Within r²SCAN, CaZrGe2O7 (C2) is found to have a frequency of the most intense Raman mode of 532 cm^-1, an area % of the strongest Raman peak of 15, an absolute Raman scattering efficiency of the strongest line of 47 ×10⁻⁹ per cm per sr, a differential Raman cross section per unit volume summed over all lines of 320 ×10⁻⁹ per cm per sr and an average electronic dielectric constant of 3.42.

Within r²SCAN, lithium erbium selenide (LiErSe2) (#166) is found to have a frequency of the most intense Raman mode of 174 cm^-1, an area % of the strongest Raman peak of 67, an absolute Raman scattering efficiency of the strongest line of 520 ×10⁻⁹ per cm per sr, a differential Raman cross section per unit volume summed over all lines of 770 ×10⁻⁹ per cm per sr and an average electronic dielectric constant of 6.03.

Within r²SCAN, BeSnN2 (I-42d) is found to have a frequency of the most intense Raman mode of 601 cm^-1, an area % of the strongest Raman peak of 69, an absolute Raman scattering efficiency of the strongest line of 2600 ×10⁻⁹ per cm per sr, a differential Raman cross section per unit volume summed over all lines of 3800 ×10⁻⁹ per cm per sr and an average electronic dielectric constant of 6.12.

Within r²SCAN, CaAg2O4 (I41/a) is found to have a frequency of the most intense Raman mode of 472 cm^-1, an area % of the strongest Raman peak of 64, an absolute Raman scattering efficiency of the strongest line of 5800 ×10⁻⁹ per cm per sr, a differential Raman cross section per unit volume summed over all lines of 8900 ×10⁻⁹ per cm per sr and an average electronic dielectric constant of 7.41.

Within r2SCAN+rVV10 and r2SCAN, KAl2(PO4)2F·4H2O (Pba2) is found to have a frequency of the most intense Raman mode of 3399 cm^-1, an area % of the strongest Raman peak of 11, an absolute Raman scattering efficiency of the strongest line of 19 ×10⁻⁹ per cm per sr, a differential Raman cross section per unit volume summed over all lines of 170 ×10⁻⁹ per cm per sr and an average electronic dielectric constant of 2.37.

indium sulfide (In2S5) (#9) was studied in r2SCAN+rVV10 and r2SCAN, where its frequency of the most intense Raman mode equals 236 cm^-1, its area % of the strongest Raman peak equals 11, its absolute Raman scattering efficiency of the strongest line equals 1000 ×10⁻⁹ per cm per sr, its differential Raman cross section per unit volume summed over all lines equals 9800 ×10⁻⁹ per cm per sr and its average electronic dielectric constant equals 6.56.

Within r²SCAN, γ-lithium beryllium silicate is found to have a frequency of the most intense Raman mode of 893 cm^-1, an area % of the strongest Raman peak of 32, an absolute Raman scattering efficiency of the strongest line of 18 ×10⁻⁹ per cm per sr, a differential Raman cross section per unit volume summed over all lines of 57 ×10⁻⁹ per cm per sr and an average electronic dielectric constant of 2.63.

Within r²SCAN, Ba1 Ga2 S6 Si1 (#1) is found to have a frequency of the most intense Raman mode of 309 cm^-1, an area % of the strongest Raman peak of 35, an absolute Raman scattering efficiency of the strongest line of 720 ×10⁻⁹ per cm per sr, a differential Raman cross section per unit volume summed over all lines of 2100 ×10⁻⁹ per cm per sr and an average electronic dielectric constant of 5.09.

barium bismuth oxide (Ba3Bi2O6) (#139) was studied in r²SCAN, where its frequency of the most intense Raman mode equals 292 cm^-1, its area % of the strongest Raman peak equals 57, its absolute Raman scattering efficiency of the strongest line equals 3000 ×10⁻⁹ per cm per sr, its differential Raman cross section per unit volume summed over all lines equals 5300 ×10⁻⁹ per cm per sr and its average electronic dielectric constant equals 5.70.

hcp Y (P63/mmc) was studied in r²SCAN, where its frequency of the most intense Raman mode equals 95 cm^-1.

B4 Ba1 O12 Sb2 (#15) was studied in r²SCAN, where its frequency of the most intense Raman mode equals 416 cm^-1, its area % of the strongest Raman peak equals 17, its absolute Raman scattering efficiency of the strongest line equals 54 ×10⁻⁹ per cm per sr, its differential Raman cross section per unit volume summed over all lines equals 320 ×10⁻⁹ per cm per sr and its average electronic dielectric constant equals 3.06.

bulk Janus 2H-molybdenum sulfoselenide was studied in r2SCAN+rVV10 and r2SCAN, where its frequency of the most intense Raman mode equals 297 cm^-1, its area % of the strongest Raman peak equals 64, its absolute Raman scattering efficiency of the strongest line equals 3500 ×10⁻⁹ per cm per sr, its differential Raman cross section per unit volume summed over all lines equals 5400 ×10⁻⁹ per cm per sr and its average electronic dielectric constant equals 12.44.

sulvanite-type copper vanadium selenide was studied in r²SCAN, where its frequency of the most intense Raman mode equals 231 cm^-1, its area % of the strongest Raman peak equals 59, its absolute Raman scattering efficiency of the strongest line equals 5700 ×10⁻⁹ per cm per sr, its differential Raman cross section per unit volume summed over all lines equals 9800 ×10⁻⁹ per cm per sr and its average electronic dielectric constant equals 7.73.

lithium dysprosium sulfide (LiDyS2) (#166) was studied in r²SCAN, where its frequency of the most intense Raman mode equals 288 cm^-1, its area % of the strongest Raman peak equals 60, its absolute Raman scattering efficiency of the strongest line equals 370 ×10⁻⁹ per cm per sr, its differential Raman cross section per unit volume summed over all lines equals 620 ×10⁻⁹ per cm per sr and its average electronic dielectric constant equals 5.38.

Within r²SCAN, columbite calcium metaniobate is found to have a frequency of the most intense Raman mode of 904 cm^-1, an area % of the strongest Raman peak of 25, an absolute Raman scattering efficiency of the strongest line of 370 ×10⁻⁹ per cm per sr, a differential Raman cross section per unit volume summed over all lines of 1500 ×10⁻⁹ per cm per sr and an average electronic dielectric constant of 4.37.

In5 P3 S3 (#25) was studied in r2SCAN+rVV10 and r2SCAN, where its frequency of the most intense Raman mode equals 98 cm^-1, its area % of the strongest Raman peak equals 43, its absolute Raman scattering efficiency of the strongest line equals 2300 ×10⁻⁹ per cm per sr, its differential Raman cross section per unit volume summed over all lines equals 5300 ×10⁻⁹ per cm per sr and its average electronic dielectric constant equals 7.22.